Relaxed structures from a DFT study of a free-standing (110) film of 4 cation layers cut from rutile (P42/mnm) SnO2; 2×1 cell, with 2 × (O added as a peroxide) on each face per 43 Å² cell

They can include metastable forms, forms that only their symmetry keeps from distorting, and reference structures, such as a clean host or a free molecule. Many lattices were held, and may come from another functional. Learned potentials proposed many of the starting structures, and made any amorphous part.

A film (36 O and 16 Sn atoms), relaxed in r2SCAN+rVV10:
52
Lattice="6.4011 0 0 0 6.7145 0 0 0 27.5" pbc="T T F"
O 0.001 5.301 7.012
O 3.201 5.301 7.012
O 0 3.893 7.438
O 3.201 3.893 7.438
O 1.6 1.229 8.366
O 4.801 1.229 8.366
Sn 0 6.556 8.717
Sn 3.201 6.556 8.717
Sn 1.6 3.354 8.758
Sn 4.801 3.354 8.758
O 1.6 5.353 9.234
O 4.801 5.353 9.234
O 0 3.091 10.014
O 3.201 3.091 10.014
O 0 0.188 10.758
O 3.201 0.188 10.758
O 1.6 4.645 12.002
O 4.801 4.645 12.002
Sn 1.6 6.711 12.041
Sn 4.801 6.711 12.041
Sn 0 3.336 12.101
Sn 3.2 3.336 12.101
O 1.6 2.054 12.186
O 4.801 2.054 12.186
O 0 6.631 13.349
O 3.2 6.63 13.349
O 0 3.444 14.151
O 3.2 3.444 14.151
O 1.6 1.306 15.314
O 4.801 1.306 15.314
Sn 0 0.024 15.398
Sn 3.2 0.024 15.398
Sn 1.6 3.364 15.459
Sn 4.801 3.364 15.459
O 1.6 5.43 15.497
O 4.801 5.43 15.497
O 0 3.172 16.742
O 3.2 3.172 16.742
O 0 0.268 17.486
O 3.2 0.268 17.486
O 1.6 4.721 18.266
O 4.8 4.721 18.266
Sn 1.6 0.005 18.742
Sn 4.8 0.005 18.742
Sn -0.001 3.518 18.784
Sn 3.2 3.518 18.784
O 1.6 2.131 19.134
O 4.8 2.131 19.134
O 3.2 6.181 20.062
O 6.4 6.181 20.062
O 3.199 4.774 20.488
O 6.4 4.774 20.488

A film (36 O and 16 Sn atoms), relaxed in r2SCAN+rVV10:
52
Lattice="6.4011 0 0 0 6.7145 0 0 0 27.5" pbc="T T F"
O 0.004 1.412 7.009
O 3.205 1.412 7.009
O 0.005 2.82 7.432
O 3.205 2.82 7.432
O 1.605 5.483 8.366
O 4.806 5.483 8.366
Sn 0.005 0.158 8.715
Sn 3.205 0.158 8.715
Sn 1.605 3.358 8.753
Sn 4.806 3.358 8.753
O 1.605 1.361 9.232
O 4.806 1.361 9.232
O 0.005 3.608 10.011
O 3.206 3.608 10.011
O 0.005 6.53 10.755
O 3.206 6.53 10.755
O 1.606 2.051 12.035
O 4.806 2.051 12.035
Sn 1.606 6.698 12.04
Sn 4.806 6.698 12.04
Sn 0.005 3.369 12.099
Sn 3.206 3.369 12.099
O 1.606 4.643 12.15
O 4.806 4.643 12.15
O 0.005 0.003 13.35
O 3.206 0.003 13.35
O 0.005 3.361 14.15
O 3.206 3.361 14.15
O 1.606 1.286 15.35
O 4.806 1.286 15.35
Sn 0.005 0.011 15.401
Sn 3.206 0.011 15.401
Sn 1.606 3.341 15.46
Sn 4.806 3.341 15.46
O 1.606 5.408 15.466
O 4.806 5.408 15.466
O 0.005 3.172 16.745
O 3.206 3.172 16.745
O 0.005 0.25 17.489
O 3.206 0.25 17.489
O 1.605 4.717 18.268
O 4.806 4.717 18.268
Sn 1.605 0 18.747
Sn 4.806 0 18.747
Sn 0.005 3.514 18.785
Sn 3.206 3.514 18.785
O 1.605 2.125 19.134
O 4.806 2.125 19.134
O 0.005 6.176 20.068
O 3.205 6.176 20.068
O 0.004 4.768 20.491
O 3.205 4.768 20.491
